ScTi3In3 (P63/m), (0001) surface, 9.4 Å film | r2SCAN | average nearest-neighbor distance ⟨dNN⟩ 2.846 angstrom | extent of the slab's atomic coordinates along the surface normal 7.413 angstrom | separation of the closest pair of atoms 2.756 angstrom
SnAg2Ba2, (010) slab, film thickness ~13 Å, plane indexed on the ordered lattice, Au replacing the outermost Ag atoms | PBEsol | average nearest-neighbor distance ⟨dNN⟩ 3.003 angstrom | thickness between the outermost atoms 11.29 angstrom | substituent–host nearest-neighbor distance in the film 2.781 angstrom
CoIr2Mn (100) surface (I-4m2, #119), film thickness 3.6 Å | PBEsol | average nearest-neighbor distance ⟨dNN⟩ 2.487 angstrom | extent of the slab's atomic coordinates along the surface normal 2.534 angstrom | separation of the closest pair of atoms 2.465 angstrom
Co3Rh (311) surface (Pm-3m, #221), film thickness 5.4 Å | PBEsol | average nearest-neighbor distance ⟨dNN⟩ 2.407 angstrom | extent of the slab's atomic coordinates along the surface normal 4.225 angstrom | separation of the closest pair of atoms 2.343 angstrom